Computed values

According to r²SCAN + Landauer transport, Al at the Σ9 symmetric tilt GB in bcc Mo with boundary plane (221) and tilt axis [11̄0] (Mo-site substitution, solute areal density 3.36 nm⁻²) (remark: this method missed its lab check on pure metals' clean boundaries; may not be converged) has a ΔRA relative to the clean boundary of 0.238 fΩ m², a specific resistance of 1.13 fΩ m², an average reflection probability R of 57.5 % and a Landauer conductance per unit area of 0.5084 ×10¹⁵ S/m².